Simulation summary

TiTa [R$\bar{3}$m]; PW91; density of states N(E) averaged over approximately E$_{F}$ ± 0.2 eV: 1.557 states/eV per atom; mean carrier speed at the Fermi energy: 4.031 10⁵ m/s
Ni4GeSi3 [Pm]; DFT (PBE); density of states N(E) averaged over approximately E$_{F}$ ± 0.2 eV: 0.299 states/eV per atom